Simulation summary

With ωB97M-V/SMD//B3LYP-D4 with 12 explicit outer waters, we obtain for the loss of H⁺ from [Ce(HO$_2$)$_2$(H$_2$O)$_5$]²⁺ to form [Ce(HO$_2$)(O$_2$)(H$_2$O)$_5$]⁺ in aqueous solution (ligand, in any protonation state: peroxide) (remark: this method missed its lab check; the method's mean absolute error on like measurements is 1.6 log units) a −log K$_a$ at 25 °C of 0.9 and a standard Gibbs free energy of reaction at 25 °C of 5.1 kJ/mol. Calculations on the aqueous reaction [CeF5(H2O)2]⁻ → [CeF5(OH)]²⁻ + H2O + H⁺ with LC-ωPBE-D3(BJ)/SMD//B3LYP-D4 with no outer waters and a literature proton hydration energy (remark: the same calculation in ωB97M-V/SMD missed its lab check; the method's mean absolute error on like measurements is 4.1 log units) yield a −log K$_a$ at 25 °C of 8.9. Calculations on the dissociation of [CeF2(H2O)7]²⁺ into [CeF2(OH)(H2O)5]⁺, H2O and H⁺ in water with LC-ωPBE-D3(BJ)/SMD//B3LYP-D4 with no outer waters and a literature proton hydration energy (remark: the same calculation in ωB97M-V/SMD missed its lab check; the method's mean absolute error on like measurements is 4.1 log units) yield a −log K$_a$ at 25 °C of -2.1. Calculations on the acid–base equilibrium [Ru(C$_3$H$_4$N$_2$)$_2$(H$_2$O)$_4$]³⁺ ⇌ H⁺ + [Ru(C$_3$H$_4$N$_2$)$_2$(OH)(H$_2$O)$_3$]²⁺ in aqueous medium (ligand, in any protonation state: imidazole) with PBE0-D3(BJ)/SMD//B3LYP-D4 with no outer waters and a literature proton hydration energy (remark: the same calculation in ωB97M-V/SMD missed its lab check; the method's mean absolute error on like measurements is 4.1 log units) yield a −log K$_a$ at 25 °C of -3.9. With PBE0-D3(BJ)/SMD//B3LYP-D4 with 12 explicit outer waters, we obtain for the formation of neutral [Zn(C$_2$H$_6$O$_7$P$_2$)(H$_2$O)$_4$] and H⁺ from the [Zn(C$_2$H$_7$O$_7$P$_2$)(H$_2$O)$_4$]⁺ cation in water (ligand, in any protonation state: 1-hydroxyethane-1,1-diphosphonate) (remark: the same calculation in ωB97M-V/SMD missed its lab check; the method's mean absolute error on like measurements is 2.2 log units) a −log K$_a$ at 25 °C of 0.4. Calculations on the aqueous equilibrium [Ti(C2H4NO2)2(OH)2] ⇌ [TiO(C2H4NO2)2(OH)]⁻ + H⁺ (ligand, in any protonation state: glycinate) with ωB97M-V/SMD//B3LYP-D4 with no outer waters and a literature proton hydration energy (remark: this method missed its lab check; the method's mean absolute error on like measurements is 4.1 log units) yield a −log K$_a$ at 25 °C of 5.4 and a standard Gibbs free energy of reaction at 25 °C of 31.0 kJ/mol. Calculations on the solution equilibrium [Pb(C$_2$HO$_4$)(H$_2$O)$_2$]^+ + H$_2$O <=> [Pb(C$_2$O$_4$)(H$_2$O)$_3$] + H^+ (water as solvent) (ligand, in any protonation state: oxalate) with ωB97M-V/SMD//B3LYP-D4 with 12 explicit outer waters (remark: this method missed its lab check; the method's mean absolute error on like measurements is 1.6 log units) yield a −log K$_a$ at 25 °C of -0.9 and a standard Gibbs free energy of reaction at 25 °C of -5.3 kJ/mol. Calculations on the aqueous equilibrium [Cu(C3H4N2)2(H2O)3]²⁺ ⇌ [Cu(C3H4N2)2(OH)(H2O)2]⁺ + H⁺ (ligand, in any protonation state: imidazole) with ωB97M-V/SMD//B3LYP-D4 with 12 explicit outer waters (remark: this method missed its lab check; the method's mean absolute error on like measurements is 1.6 log units) yield a −log K$_a$ at 25 °C of 7.4 and a standard Gibbs free energy of reaction at 25 °C of 42.3 kJ/mol.